Calculated properties

At the r2SCAN level, CdZnSi2P4 in I-4 shows a largest thickness-shear coupling k² of 0.1 %, a maximum e_31,f of 0.09 C/m2 and a largest energy harvesting figure of merit e_31,f²/ε of 0.1 GPa.
According to r2SCAN+U and HSE06, tetragonal MnZrSnO6 in No. 102 has a largest thickness-shear coupling k² of 0.0 %, a maximum e_31,f of 0.12 C/m2 and a largest energy harvesting figure of merit e_31,f²/ε of 0.09 GPa.
At the r2SCAN+rVV10 and r2SCAN level, monoclinic AgZnGaTe3 in No. 8 shows a largest thickness-shear coupling k² of 0.3 %, a maximum e_31,f of 0.10 C/m2 and a largest energy harvesting figure of merit e_31,f²/ε of 0.1 GPa.
According to r2SCAN, GaAlP2 in R3m has a largest thickness-shear coupling k² of 0.1 %, a maximum e_31,f of 0.07 C/m2 and a largest energy harvesting figure of merit e_31,f²/ε of 0.1 GPa.